First-principles data

| Formula | Symmetry | Case | Functional | Remark | Result |
|---|---|---|---|---|---|
| TaTi2C2Si | P3m1 | +4.5% shear strain between [1-100] and [11-20] | r2SCAN | doubtful: the average over energy may be far from the value at the Fermi level itself, and can even change the other way | density of states within about 0.4 eV of the Fermi level 0.320 states/eV per atom |
| Mg$_4$As$_2$S | P3m1, trigonal | P3m1 order with 25% unlike pairs | PBE | - | density of states within about 0.4 eV of the Fermi level 0.284 states/eV per atom; energy relative to the P-6m2 order with 100% unlike pairs 96.10 meV/atom |
| PdNi | Pmmn, orthorhombic | spins alternating (010) planes | revPBE | doubtful | density of states within about 0.4 eV of the Fermi level 1.898 states/eV per atom |
| SrCa$_2$Pd$_3$O$_6$ | P2/m, monoclinic | on the lattice of SrCa2Cu3O6 | PBE | - | density of states within about 0.4 eV of the Fermi level 0.300 states/eV per atom |
| Fe5NiTe6 | P-3m1 | - | LDA | doubtful: it relaxed to a cell whose proportions differ from the given one's by over 8% | density of states within about 0.4 eV of the Fermi level 1.048 states/eV per atom; spin polarisation near the Fermi level -2.52 %; largest spin moment on one atom 0.135 μB |
| NbZrTa2Si8 | Amm2 | - | r2SCAN | - | density of states within about 0.4 eV of the Fermi level 0.382 states/eV per atom |
| Si$_3$P$_4$ | I$\bar{4}$3d, cubic | - | LDA | doubtful | density of states within about 0.4 eV of the Fermi level 0.310 states/eV per atom |
| In$_4$Al$_2$As$_3$Sb$_3$ | Amm2, orthorhombic | at 3 GPa | PBEsol | - | density of states within about 0.4 eV of the Fermi level 0.308 states/eV per atom |
| PtCrO2 | C2/m | +3% uniaxial strain along [001], other dimensions held | PBE | - | density of states within about 0.4 eV of the Fermi level 0.231 states/eV per atom; largest spin moment on one atom 2.675 μB; energy relative to the unstrained cell 15.80 meV/atom; uniaxial stress, positive in tension 14.78 GPa |
| NbMo$_3$S$_8$ | Pmm2, orthorhombic | +4.5% shear strain between [100] and [001] | MS2 | - | density of states within about 0.4 eV of the Fermi level 0.228 states/eV per atom |
| Cd3Ga8 | Immm | - | PBEsol | doubtful: it relaxed to a cell whose proportions differ from the given one's by over 8% | density of states within about 0.4 eV of the Fermi level 0.359 states/eV per atom |
| ZrCo$_6$Ge$_6$ | P6/mmm, hexagonal | -1.6% biaxial strain in the (11-20) plane | WC | - | density of states within about 0.4 eV of the Fermi level 0.736 states/eV per atom; energy relative to the unstrained cell 9.395 meV/atom; mean in-plane stress, positive in tension -7.365 GPa |